HfGeO4 (P-4m2) / DFT (r2SCAN) / frequency of the lowest Γ-point optical mode (negative values denote imaginary frequencies) -36.50 cm-1
cubic ZrN, -2.4% uniaxial deformation along [001], cell otherwise fixed / SevenNet-l3i5 (machine-learned potential) / frequency of the lowest Γ-point optical mode (negative values denote imaginary frequencies) 468.8 cm-1
ScTaO4 (Cmc21) / PET-OMat-S (machine-learned potential) / frequency of the lowest Γ-point optical mode (negative values denote imaginary frequencies) 48.47 cm-1
InSc2BN4 (Cm), +1.5% biaxial strain in the (010) plane / DFT-PBEsol / frequency of the lowest Γ-point optical mode (negative values denote imaginary frequencies) -446.8 cm-1